DFT results

crystal  space group  case  functional  remark  polycrystalline shear wave velocity [km/s]  Debye temperature derived from elastic moduli [K]
Fe2VCSn  P4/mmm  -  r²SCAN  not the ground state  3.285  469.3
Pd3PtNi6  Cm  Cm order with 41% unlike pairs  PET-OMat-S (machine-learned potential)  -  2.436  348.4